With r2SCAN+rVV10, we obtain for the reaction O-Si(SiCl3)Cl2* + H2O → O-SiCl2(OH)* + SiHCl3 (co-reactant's ligand exchange; following O-H* + Si2Cl6 → O-Si(SiCl3)Cl2* + HCl; the grafted Si is bonded to one O of the surface; SiCl3 = trichlorosilyl) on α-cristobalite SiO2(101) surface with 4.9 single silanol groups/nm² (1.63 nm² cell) (remark: other bonds change too) a length of the new silicon–oxygen bond in the reaction product of 1.62 Å.